Formula	Symmetry	System	lab value	Method	Calculated band gap [eV]
C13H10N4O5	C2	-	-	HSE06+D3	2.96
monoclinic PbRb2Cl4	C2/m, monoclinic	-	-	r2SCAN	3.74
orthorhombic Ag2Se3	Immm, orthorhombic	-	-	LDA	0.00
orthorhombic Cu3Co	Cmmm, orthorhombic	-	-	HISS	0.00
rhombohedral In2NiCu2Ag3	R3m, rhombohedral	pressure: 20 GPa	-	PBEsol	0.00
orthorhombic NaS (sodium disulfide)	Cmce, orthorhombic	strained +0.75% in shear between [100] and [010]	-	PBE0	3.67
monoclinic VMnSe3	P21/m, monoclinic	+0.75% isotropic strain within the (001) plane	-	r2SCAN+rVV10	0.00
AgGaO2	Pna21	+1% biaxial strain in the (100) plane, other dimensions held	unstrained AgGaO2 (β, cristobalite structure, Pna21): band gap = 2.18 eV	r2SCAN	0.63